DFT results

One impact of a neutral 25 eV Ar atom on Si(111), with one H on each top Si atom, after 5.2 exchanges per nm² of H for Br (incident along the normal, aimed at a point 0.1 Å from the highest Si atom, on a line that passes 0.11 Å from H 1.5 Å above the top and 0.10 Å from Si at the top, slab at 0 K, at the moment of the greatest force on the projectile) was studied in r2SCAN meta-GGA (remark: not checked against measurements; one trajectory, not a mean), where its potential energy relative to the slab at rest and the projectile at infinity equals 7.28 eV. Within RPBE on r²SCAN geometries, one impact of a neutral 25 eV Kr atom on GaN(0001) with three Cl for every four top Ga atoms (θi = 0°, b = 1.42 Å from Cl at +1.8 Å and 0.16 Å from Ga at −0.1 Å relative to the top, T_slab = 0 K, at max force on the projectile) (remark: not checked against measurements; one trajectory, not a mean) is found to have a potential energy relative to the slab at rest and the projectile at infinity of 10.96 eV. Within PBEsol on r²SCAN geometries, one impact of a neutral 50 eV Ar atom on α-quartz SiO2(0001) with 9.7 geminal silanols per nm², after 9.7 exchanges per nm² of OH for F (incident along the normal, on a line that passes 1.19 Å from F 1.3 Å above the top and 1.39 Å from Si at the top, slab at 0 K, at the moment of the greatest force on the projectile) (remark: not checked against measurements; one trajectory, not a mean) is found to have a potential energy relative to the slab at rest and the projectile at infinity of 22.44 eV. One impact of a neutral 50 eV Ar atom on free monolayer of h-BN (incident at 75° from the normal, on a line that passes 1.75 Å from N at the top and 1.78 Å from B at the top, slab at 0 K, at the moment of the greatest force on the projectile) was studied in PBEsol on r²SCAN geometries (remark: not checked against measurements; one trajectory, not a mean), where its potential energy relative to the slab at rest and the projectile at infinity equals 2.67 eV.